DFT results

LiRh2Si2 (space group P4/mbm, tetragonal) by GGA-PBE => E_f -0.76 eV/atom
CdHgSSe (space group P3m1, trigonal), (0001) biaxial strain, ε = -3% by optB88-vdW => volume 27.8 Å³/atom
K2MgO2 (space group Immm, orthorhombic) by GGA-PBEsol (remark: doubtful) => ⟨ε∞⟩ 3.519, directionally averaged long-wavelength refractive index 1.876
LaYTi2O6 (space group P4/mmm, tetragonal), at 9 GPa by r²SCAN+rVV10 => DOS near EF (about ±0.2 eV) 0.372 states/eV per atom
PbGe (space group P63mc, hexagonal) by GGA-PBEsol => c33 77.03 GPa, c44 16.83 GPa, Hill-averaged Poisson ratio 0.301, isotropic aggregate VP 3.034 km s⁻¹, vt (polycrystal) 1.620 km s⁻¹, Debye temperature ΘD from the average sound velocity 170.6 K
Ni by r²SCAN => DOS near EF (about ±0.2 eV) 1.222 states/eV per atom, average Fermi velocity 3.559 10⁵ m/s, spin polarization P close to the Fermi level -77.27 %, Voigt–Reuss–Hill shear modulus 108.0 GPa, VRH-averaged elastic modulus E 277.8 GPa, c11 308.3 GPa; vs lab value: shear modulus 78.5 GPa (fcc), Young's modulus 207 GPa (fcc, average), C11 246.5 GPa (fcc)
NaSc2LiO4 (space group C2/m, monoclinic) by GGA-PBE => theoretical density 3.379 g/cm^3, average nearest-neighbor distance ⟨dNN⟩ 2.172 Å, a-axis length 10.60 Å, unit cell dimension b 3.155 Å, c-axis length 5.479 Å, lattice angle β of the conventional cell 99.64 degrees
W4GaTe8 (space group F-43m, cubic) by GGA-PBE => volume 25.4 Å³/atom